DFT results

At the DFT-r2SCAN level, Y3Al2Ge4 in P-1, triclinic shows a mean Bader basin volume (Y) of 16.6 Å³, a mean Bader basin volume (Al) of 11.1 Å³ and a mean Bader basin volume (Ge) of 28.8 Å³.

At the DFT-r2SCAN level, Sr2Ru2Si2C in C2/m, monoclinic shows a mean Bader basin volume (Sr) of 18.7 Å³, a mean Bader basin volume (Ru) of 21.7 Å³, a mean Bader basin volume (Si) of 22.2 Å³ and a mean Bader basin volume (C) of 14.1 Å³.

According to r2SCAN+rVV10, C7H14ClN10NdO6 in P-1, triclinic has a mean Bader basin volume (Nd) of 16.4 Å³, a mean Bader basin volume (C) of 6.3 Å³, a mean Bader basin volume (O) of 15.2 Å³, a mean Bader basin volume (N) of 13.1 Å³, a mean Bader basin volume (H) of 4.1 Å³ and a mean Bader basin volume (Cl) of 31.3 Å³.

According to r2SCAN+rVV10, NaTlI2 in R-3m, rhombohedral has a mean Bader basin volume (Na) of 10.4 Å³, a mean Bader basin volume (Tl) of 33.4 Å³ and a mean Bader basin volume (I) of 52.7 Å³.

At the r2SCAN+U level, Mg2MnSbO6 in P21/m, monoclinic shows a mean Bader basin volume (Mg) of 5.0 Å³, a mean Bader basin volume (Mn) of 7.9 Å³, a mean Bader basin volume (Sb) of 8.8 Å³ and a mean Bader basin volume (O) of 12.9 Å³.

At the r2SCAN+rVV10 level, La4Bi2SeS in Imma shows a mean Bader basin volume (La) of 24.3 Å³, a mean Bader basin volume (Bi) of 44.3 Å³, a mean Bader basin volume (Se) of 33.8 Å³ and a mean Bader basin volume (S) of 30.9 Å³.

According to DFT-r2SCAN, ScZr2Co in Pnma has a mean Bader basin volume (Sc) of 13.1 Å³, a mean Bader basin volume (Zr) of 22.0 Å³ and a mean Bader basin volume (Co) of 23.8 Å³.

At the DFT-r2SCAN level, cubic NaMgF3 shows a mean Bader basin volume (Na) of 9.5 Å³, a mean Bader basin volume (Mg) of 4.2 Å³ and a mean Bader basin volume (F) of 15.0 Å³.

According to DFT-r2SCAN, HfCr3Ge2 in P63/mmc, hexagonal has a mean Bader basin volume (Hf) of 15.3 Å³, a mean Bader basin volume (Cr) of 12.3 Å³ and a mean Bader basin volume (Ge) of 20.1 Å³.

According to DFT-r2SCAN, Ru3Sn7 in Im-3m has a mean Bader basin volume (Ru) of 19.4 Å³ and a mean Bader basin volume (Sn) of 21.3 Å³.

According to DFT-r2SCAN, SrPtIn3 in Pnma, orthorhombic has a mean Bader basin volume (Sr) of 20.5 Å³, a mean Bader basin volume (Pt) of 26.5 Å³ and a mean Bader basin volume (In) of 25.9 Å³.

According to DFT-r2SCAN, Cs2BiWO4(PO4) in Ibca, orthorhombic has a mean Bader basin volume (Cs) of 35.6 Å³, a mean Bader basin volume (Bi) of 16.7 Å³, a mean Bader basin volume (W) of 12.3 Å³, a mean Bader basin volume (P) of 2.9 Å³ and a mean Bader basin volume (O) of 17.3 Å³.

According to r2SCAN+rVV10, Sn2Bi in Fmmm, orthorhombic has a mean Bader basin volume (Sn) of 27.9 Å³ and a mean Bader basin volume (Bi) of 32.6 Å³.

At the DFT-r2SCAN level, TiCoNi2 in P4/mmm, tetragonal shows a mean Bader basin volume (Ti) of 8.8 Å³, a mean Bader basin volume (Co) of 12.2 Å³ and a mean Bader basin volume (Ni) of 12.3 Å³.

At the DFT-r2SCAN level, NiPdB in P21/m shows a mean Bader basin volume (Ni) of 9.9 Å³, a mean Bader basin volume (Pd) of 15.3 Å³ and a mean Bader basin volume (B) of 6.3 Å³.

According to DFT-r2SCAN, CaPd2In5 in Immm has a mean Bader basin volume (Ca) of 16.6 Å³, a mean Bader basin volume (Pd) of 24.4 Å³ and a mean Bader basin volume (In) of 23.6 Å³.